Computed values

## reaction RuCl(CO)₃(g) + e⁻ → RuCl(CO)₂(g) + CO⁺(g) + 2e⁻
B2GP-PLYP-D3(BJ)//ωB97X-D3(BJ) results
remark: not checked against measurements
thermochemical threshold energy at 0 K: 15.26 eV

## gas-phase dissociative electron attachment e⁻ + In(iPr)3 → In(iPr)2 + iPr⁻
PBE0-D3(BJ)//ωB97X-D3(BJ) results
remark: not checked against measurements
thermochemical threshold energy at 0 K: 2.45 eV

## the gas-phase dissociative electron attachment e⁻ + GaOCl → GaCl + O⁻
ωB97M-V//ωB97X-D3(BJ) results
remark: not checked against measurements
thermochemical threshold energy at 0 K: 1.42 eV

## Cl⁻ + YCl(SH)⁺ ion-pair channel of gas-phase YCl₂(SH) under electron impact
CCSD(T)//ωB97X-D3(BJ) results
remark: not checked against measurements
thermochemical threshold energy at 0 K: 8.27 eV

## SbO + Cl⁻ channel of DEA to gaseous SbOCl
CCSD(T)//ωB97X-D3(BJ) results
remark: not checked against measurements
thermochemical threshold energy at 0 K: -0.15 eV

## SeBr + H⁻ channel of DEA to gaseous SeHBr
PBE0-D3(BJ)//ωB97X-D3(BJ) results
remark: not checked against measurements
thermochemical threshold energy at 0 K: 2.30 eV

## the gas-phase ion-pair formation e⁻ + GeCl(OMe) → GeCl⁺ + OCH3⁻ + e⁻
r2SCAN-D4//ωB97X-D3(BJ) results
remark: not checked against measurements
thermochemical threshold energy at 0 K: 9.86 eV

## gas-phase ion-pair formation e⁻ + Ir(hfac)(CO)2 → Ir(CO)2⁺ + hfac⁻ + e⁻, hfac: hexafluoroacetylacetonato
ωB97M-V//ωB97X-D3(BJ) results
remark: not checked against measurements; a ground state's spin is unsure
thermochemical threshold energy at 0 K: 9.02 eV

## the gas-phase dissociative ionization e⁻ + B(GeH3)Cl2 → BCl2 + GeH3⁺ + 2 e⁻
B2GP-PLYP-D3(BJ)//ωB97X-D3(BJ) results
remark: not checked against measurements
thermochemical threshold energy at 0 K: 11.36 eV

## the gas-phase dissociative electron attachment e⁻ + InCl3(CO) → InCl2(CO)⁻ + Cl
r2SCAN-D4//ωB97X-D3(BJ) results
remark: not checked against measurements
thermochemical threshold energy at 0 K: 0.65 eV

## gas-phase dissociative ionization e⁻ + SiH2(thf) → SiH(thf)⁺ + H + 2 e⁻, thf: tetrahydrofuran
ωB97M-V//ωB97X-D3(BJ) results
remark: not checked against measurements
thermochemical threshold energy at 0 K: 8.85 eV

## the gas-phase dissociative electron attachment e⁻ + MoO(Me-amd) → Mo(Me-amd) + O⁻, Me-amd: N,N'-dimethylacetamidinato
B2GP-PLYP-D3(BJ)//ωB97X-D3(BJ) results
remark: not checked against measurements
thermochemical threshold energy at 0 K: 6.02 eV